ZrNbSi₂Sb₂ (P4mm); GGA-PBEsol; near-Fermi-level density of states (DOS, window half-width ≈ 0.2 eV): 0.281 states/eV per atom; GH: 98.39 GPa; Hill-averaged Young's modulus: 236.2 GPa; c11: 224.6 GPa; c12: 79.05 GPa; c13: 83.35 GPa
D0a NbNi₃; BLYP; near-Fermi-level density of states (DOS, window half-width ≈ 0.2 eV): 0.695 states/eV per atom
Pd₂Au (Immm); HSE12s; near-Fermi-level density of states (DOS, window half-width ≈ 0.2 eV): 0.849 states/eV per atom; mean Fermi speed: 3.824 10⁵ m/s
Y₂N (I4₁/amd); GGA-PBEsol; near-Fermi-level density of states (DOS, window half-width ≈ 0.2 eV): 0.964 states/eV per atom
PdNiGe (P4/nmm), uniaxial strain ∥ [110]: +0.5%; DFT-LDA; near-Fermi-level density of states (DOS, window half-width ≈ 0.2 eV): 0.158 states/eV per atom; energy relative to the unstrained structure: 0.241 meV atom⁻¹; applied uniaxial stress (σ > 0 for tension): 1.117 GPa
TaMoCo₄ (F4̄3m), at the lattice parameters of HfMoCo₄; r²SCAN; near-Fermi-level density of states (DOS, window half-width ≈ 0.2 eV): 0.860 states/eV per atom; degree of spin polarisation around EF: 0.67 %; max. atomic spin moment ms: 1.747 Bohr magnetons; direction-averaged ωp: 3.368 eV; direction-averaged ρλ: 13.01 10⁻¹⁶ Ω m²
Lu₂AuZn (Pm); GGA-PBEsol; near-Fermi-level density of states (DOS, window half-width ≈ 0.2 eV): 0.559 states/eV per atom; mean Fermi speed: 3.557 10⁵ m/s; direction-averaged ωp: 3.402 eV; direction-averaged ρλ: 18.84 10⁻¹⁶ Ω m²
IrWO₅ (I4mm); HSE; near-Fermi-level density of states (DOS, window half-width ≈ 0.2 eV): 0.206 states/eV per atom; degree of spin polarisation around EF: -99.72 %; max. atomic spin moment ms: 1.465 Bohr magnetons